DFT results

compound  case  theory  cell parameter a [Å]  c [Å]  average distance from the dopant site to its 4 nearest neighbors [Å]  per-atom volume change ΔV/V<sub>0</sub> [%]
wurtzite InN  Cd replacing In (CdIn), 25% Cd doping  r²SCAN  3.547  5.811  2.219  1.221